First-principles data

TiF4 on the Si-terminated TiSi2(111) slab (Strukturbericht C54, initial Cl adatom density 10.3 per nm²), slab area 1.36 × 10⁻¹⁴ cm² per cell by r2SCAN+rVV10//rev-vdW-DF2 (remark: the same calculation in rev-vdW-DF2 missed its lab check on clean surfaces; the surface itself rearranges; the layer rearranges into a lower form than its reference; may include a further rebuilding of the surface) -> adsorption energy (negative values indicate binding) -0.44 eV, weakening of adsorption relative to the clean surface (positive if weaker) -0.16 eV
interstitial O near the orthorhombic Hf0.5Zr0.5O2(100)/amorphous SiO2 interface, 0.4 Å into the orthorhombic Hf0.5Zr0.5O2 from interface 2, bonded to 1 Hf + 1 Si + 1 Zr at charge +2, bonded to 1 Hf + 1 Si + 1 Zr at charge -2 by HSE06 hybrid DFT (remark: one site in one model; its rebonding leaves an atom further out short of a bond; the defect moves or rebonds away from this site; its depth differs with its charge; this method missed its lab check) -> disproportionation energy U_eff for 2 D^q → D^(q+1) + D^(q−1), q = +1 0.28 eV
hydroxylated anatase TiO2(001) surface (4.7 terminal OH/nm²), surface Ti atom (bonded to 5 O, and to O of the adsorbate; 1.6 Å below the adsorbate-free surface's top heavy atom; one of 2 alike) beside intact adsorbed Si(nPr)(OMe)3, adsorbed at an areal density of 0.78/nm² by HSE06 ΔSCF on r2SCAN+rVV10 geometries (remark: its lab check passed, but had no case like this; the real surface's full reconstruction is left out; its calibration, in a metal, may not carry over; less sure, as electrons probably drifted into a level that the hole pulls down; less sure for a transition metal in a compound) -> binding energy Eb of the titanium 2p3/2 level with respect to the vacuum level of the surface without adsorbates (calibrated to one measured line) 463.74 eV
reaction N2H4* + O* → NH2NH* + OH* on Ru(0001) precovered with 5.9 O per nm², slab area 1.02 × 10⁻¹⁴ cm² per cell by rev-vdW-DF2 (remark: this method missed its lab check on clean surfaces' barriers) -> ΔE‡ from the separately adsorbed reactants 0.40 eV